Calculated properties

According to RPBE, Fe on Au(110) in pseudomorphic registry (remark: the same calculation in r2SCAN+rVV10 missed its lab check on wetting; two layers have merged into one denser, buckled layer; includes a change of the substrate itself; a form with a torn or sheared substrate is lower) has an energy per atom to add monolayer 2 from the unstrained bulk metal of 0.75 eV.
According to rev-vdW-DF2, Co on Pt(110) in pseudomorphic registry (remark: the same calculation in r2SCAN+rVV10 missed its lab check on wetting; a layer relaxed to another structure in this method) has an energy per atom to add monolayer 2 from the unstrained bulk metal of 0.72 eV.
At the rev-vdW-DF2 level, Co on Ni(111) in pseudomorphic registry (remark: the same calculation in r2SCAN+rVV10 missed its lab check on wetting; the program warned about an electronic state) shows an energy per atom to add monolayer 2 from the unstrained bulk metal of -0.07 eV and an energy per atom to add monolayer 3 from the unstrained bulk metal of 0.05 eV.
At the RPBE level, Ti on Pd(100) in pseudomorphic registry (remark: the same calculation in r2SCAN+rVV10 missed its lab check on wetting; the slab's magnetism may be an artefact) shows an energy per atom to add monolayer 2 from the unstrained bulk metal of -0.33 eV.
According to DFT-PBEsol, Co on Fe(110) in pseudomorphic registry (remark: the same calculation in r2SCAN+rVV10 missed its lab check on wetting; a layer relaxed to another structure in this method) has an energy per atom to add monolayer 2 from the unstrained bulk metal of 0.10 eV and an energy per atom to add monolayer 3 from the unstrained bulk metal of 0.08 eV.
At the DFT-PBEsol level, V on Al(110) in pseudomorphic registry (remark: the same calculation in r2SCAN+rVV10 missed its lab check on wetting; a layer relaxed to another structure in this method) shows an energy per atom to add monolayer 2 from the unstrained bulk metal of 0.38 eV and an energy per atom to add monolayer 3 from the unstrained bulk metal of -0.36 eV.